Simulation summary

With vdW-DF2, we obtain for 1,3-dimethylimidazol-2-ylidene adsorbed on TiN(111), with a full layer of O in the places of the next N, and H on one O in three (coverage 1.08 per nm², reacted: C5H9N2 (with H from the surface, unbound)) (remark: an idealized termination) a shortest C-H bond length between adsorbate and surface of 1.07 Å.